Ga2Pt3Mg (space group P6/mmm) by DFT-r2SCAN → bulk modulus 151 GPa